1. CuCN2 (P63/mmc): GGA-PBEsol (remark: doubtful: the cell is unstable against strain in DFT) C11 102.9 GPa, C12 119.2 GPa, C13 101.5 GPa, C33 376.4 GPa, C44 20.24 GPa
2. H5NCl2 (Imm2): rev-vdW-DF2 Hill-averaged shear modulus GH 5.35 GPa, Young's modulus (Voigt–Reuss–Hill average) 14.41 GPa, Poisson's ratio νH in the Hill approximation 0.348
3. trigonal RaBi2O6 (P-31m): r²SCAN C13 43.09 GPa, C33 81.32 GPa, C44 29.23 GPa, Poisson's ratio νH in the Hill approximation 0.319, polycrystalline longitudinal sound velocity 3.923 km s⁻¹, polycrystalline transverse sound velocity 2.021 km s⁻¹
4. monoclinic CsAg2AuS2 (C2/c): DFT-LDA calculated lowest direct bandgap 1.995 eV
5. trigonal TlPbSbBr6 (P312): GGA-PBEsol V/N 37.1 Å^3/atom
6. trigonal NbV2Se4Te2 (P3m1), treated as non-magnetic: rev-vdW-DF2 cell parameter a 3.399 Å, c-axis length 20.21 Å, mass density 6.290 g/cc, mean NN distance 2.602 Å
7. FeSi-type CrGe, 3 GPa: HSE calculated band gap Eg 0.00 eV
8. ScGaN2 (P-3m1): DFT-LDA direction-averaged hole mass mh (harmonic mean) 0.610 m_e